First-principles data

Ti4TaW5N10 (titanium tantalum tungsten nitride) (Cm, #8) by r2SCAN => volume 9.9 Å³ per atom
RaTe3O9 (P2_1/m, #11) by HSE06 => volume 15.8 Å³ per atom
Sc5Hf6N12 (scandium hafnium nitride) (C2/m, #12) by r2SCAN => volume 11.8 Å³ per atom
Re5GeB2 (I4/mcm) by r2SCAN => volume 12.4 Å³ per atom
KPa2ScP4 (potassium protactinium scandium phosphide) (R-3m, #166) by r2SCAN => volume 24.8 Å³ per atom
Zn5Re2N8 (zinc rhenium nitride) (I-4m2, #119) by r2SCAN => volume 12.7 Å³ per atom
orthorhombic langbeinite-type K2Ca2(SO4)3 by r2SCAN => volume 14.4 Å³ per atom
KSr2VO5 (I4/mcm) by r2SCAN => volume 15.5 Å³ per atom
B1 BaO by r2SCAN => volume 21.3 Å³ per atom
Ti9(SH)S17 (P3m1, #156) by r2SCAN => volume 19.7 Å³ per atom
NaAu2In3 intermetallic (Cmcm, #63) by r2SCAN => volume 22.6 Å³ per atom
Ta2ReP (tantalum rhenium phosphide) (I-42m, #121) by r²SCAN+rVV10 => volume 15.1 Å³ per atom